Simulation summary

[rev-vdW-DF2] CHCHCCH adsorbed on the Co/Si termination of CoSi2(110): q_Bader(ads) = -2.19 e, work function shift on adsorption at 1 adsorbate per 1.21 nm² = -0.40 eV, harmonic ν_max of the adsorbate = 3048 cm⁻¹
[r²SCAN on r²SCAN+rVV10 geometries] gaseous tricarbonyl(1,3-cyclohexadiene)ruthenium (Ru(chd)(CO)3), C atom (bonded to O and Ru; one of 3 alike), isolated molecule: C Bader charge (ground state) = 0.98 e, Bader charge of C with the core hole (hole charge included) = 0.43 e
[DD-RSH-CAM] CuAu-I GaAlAs2, W_Ga defect, alloy with an ordered atomic arrangement (remark: spin-orbit coupling matters here, and is left out; less sure for a partly filled d or f shell): E(+1/0) - E_VBM = 1.21 eV, E_CBM - E(+1/0) = 0.82 eV, E(0/-1) - E_VBM = 1.78 eV, E_CBM - E(0/-1) = 0.25 eV
[PBEsol (partly with r²SCAN force constants) + T-matrix] zinc-blende AlP (F-43m), Be on Al's site, charge -1 (remark: not checked against measurements; the defect's scattering is probably a little low; a weak resonance can come from the cell's size): resonance frequency for phonon scattering = 5.9 THz
[r²SCAN+rVV10 on r²SCAN geometries] Si(100)-(2×1), with one NH2 and one H on each dimer, and every NH2 on the same side of the row, recoil ejection of SiH from the surface, kick along the outward normal to the group SiH as a whole, which has 3 Si-Si bonds to the surface and whose Si lies 2.28 Å below the highest atom, 1.18 nm² cell at 0 K (remark: the same calculation in r2SCAN missed its lab check on differences between elements' cohesive energies): unrelaxed removal energy of neutral SiH (all atoms fixed) = 7.21 eV
[CCSD(T)//ωB97X-D3(BJ)] the gas-phase dissociative electron attachment e⁻ + Ga(O2CH) → Ga⁻ + O2CH (remark: not checked against measurements; an atom's spin-orbit lowering may be too small): 0 K thermochemical threshold energy = 4.64 eV
[rev-vdW-DF2] reaction Ru(cyclo[CH2CHCHCHCHCH])(cymene)* → Ru(cymene)* + cyclo[CH2CHCHCHCHCH]* on Ru(10-15), cymene: p-cymene (remark: this method puts whole depositions too far uphill): energy change of the surface reaction, each species adsorbed on its own = -0.61 eV
[rev-vdW-DF2] elementary reaction SiI4* → SiI3* + I* on Si-terminated MoSi2(112) (tetragonal phase) at a preadsorbed Si coverage of 7.3 nm⁻², supercell area of 1.24 nm² (remark: this method missed its lab check on clean surfaces' barriers; the search may have missed a lower arrangement of the layer): barrier height from the adsorbed reactant to the transition state = 0.32 eV, TS energy vs. gas-phase reactant = -0.58 eV